Simulation summary

decomposition of adsorbed BHOC(CF$_3$)(CHC(CF$_3$)(O)) to adsorbed hfac and BH on Ir(211), hfac: hexafluoroacetylacetonate / harmonic transition-state theory on RPBE//rev-vdW-DF2 / log10 k$_{fwd}$ (s⁻¹) at 200 °C 5.2 / log10 k$_{fwd}$ (s⁻¹) at 300 °C 6.6 / log10 k$_{fwd}$ (s⁻¹) at 400 °C 7.6 / log10(k$_{rev}$/s⁻¹) at 300 °C, per site at unit coverages 0.1
dissociation of adsorbed SiCl into adsorbed Cl and Si on Ru(0001) / harmonic transition-state theory on RPBE//rev-vdW-DF2 / log10 k$_{fwd}$ (s⁻¹) at 200 °C 4.6 / log10 k$_{fwd}$ (s⁻¹) at 300 °C 6.0 / log10 k$_{fwd}$ (s⁻¹) at 400 °C 6.9 / log10(k$_{rev}$/s⁻¹) at 300 °C, per site at unit coverages 7.1
reaction HCl* → Cl* + H* on Si-terminated tetragonal MoSi2(112) precovered with 3.2 Cl per nm², 1.24 nm² cell / harmonic transition-state theory on rev-vdW-DF2 (remark: this method missed its lab check on clean surfaces' barriers) / log10 k$_{fwd}$ (s⁻¹) at 200 °C 9.6 / log10 k$_{fwd}$ (s⁻¹) at 300 °C 10.1 / log10 k$_{fwd}$ (s⁻¹) at 400 °C 10.5 / log10(k$_{rev}$/s⁻¹) at 300 °C, per site at unit coverages 0.9
reaction Rh(cyclo[CH2CHCHCHCHCH])(MeCp)* → Rh(MeCp)* + cyclo[CH2CHCHCHCHCH]* on Rh(111) / harmonic transition-state theory on optB88-vdW//rev-vdW-DF2 (remark: the same calculation in rev-vdW-DF2 missed its lab check on barriers; the barrier may be too low, as DFT didn't follow the whole path; the barrier may be far too high, as the path may not begin at the reactant's lowest pose) / log10 k$_{fwd}$ (s⁻¹) at 200 °C 5.9 / log10 k$_{fwd}$ (s⁻¹) at 300 °C 7.1 / log10 k$_{fwd}$ (s⁻¹) at 400 °C 8.0 / log10(k$_{rev}$/s⁻¹) at 300 °C, per site at unit coverages 2.4
Langmuir–Hinshelwood step N(CH$_3$)$_2$* + NH$_3$* → HN(CH$_3$)$_2$* + NH$_2$* on Mo(111) / harmonic transition-state theory on rev-vdW-DF2 (remark: this method missed its lab check on barriers) / log10 k$_{fwd}$ (s⁻¹ per site, unit coverages) at 200 °C 5.9 / log10 k$_{fwd}$ (s⁻¹ per site, unit coverages) at 300 °C 7.0 / log10 k$_{fwd}$ (s⁻¹ per site, unit coverages) at 400 °C 7.8 / log10(k$_{rev}$/s⁻¹) at 300 °C, per site at unit coverages 7.1
the reaction SiH3SiH2SiH2* → SiH3SiH2* + SiH2* on Si-terminated C54-TiSi2(111) / harmonic transition-state theory on RPBE//rev-vdW-DF2 / log10 k$_{fwd}$ (s⁻¹) at 200 °C 8.1 / log10 k$_{fwd}$ (s⁻¹) at 300 °C 9.0 / log10 k$_{fwd}$ (s⁻¹) at 400 °C 9.7 / log10(k$_{rev}$/s⁻¹) at 300 °C, per site at unit coverages 5.8